Calculated properties

tetragonal P42/nmc HfO$_2$ with Sr substituting 6.25% of the cation sites and charge-compensating vacancies on 3.12% of the O sites, on a (111) polar-phase template at +2% epitaxial strain, in its own energetically favored orientation, one Hf$_{30}$Sr$_2$O$_{62}$ quasirandom configuration
functional: r²SCAN+rVV10
remark: this method missed its lab check; the tetragonal cell is distorted, and is tetragonal only on average
average low-frequency dielectric constant at constant strain: 28.1
out-of-plane static permittivity at fixed strain, fourfold axis about 55° from the film normal: 22.7
smallest principal value of ε$_r$^S (static): 21.7
intermediate principal value of the clamped static dielectric tensor: 28.6
largest principal static ε$_r$ at constant strain: 33.9